Computed values

Q: What does r2SCAN meta-GGA give for PbIO3F (Pm, no. 6)?
A: The density is 6.57 g cm⁻³, the energy above the convex hull of competing phases is 49 meV/atom and the cohesion energy is 3.29 eV/atom.

Task: estimate the HSE06 hybrid DFT result for Ba2PtTiO6 (barium platinum titanium oxide) (Fm-3m, no. 225).
Answer: theoretical band gap 2.48 eV

Task: estimate the r2SCAN meta-GGA result for SrKGeP2 (Fmmm, no. 69).
Answer: total magnetic moment per atom 0.00 Bohr magnetons per atom

Q: What does r2SCAN meta-GGA give for TlZnGaSe4 (thallium zinc gallium selenide) (I-4, no. 82)?
A: The conduction-band effective mass is 0.15 m_0.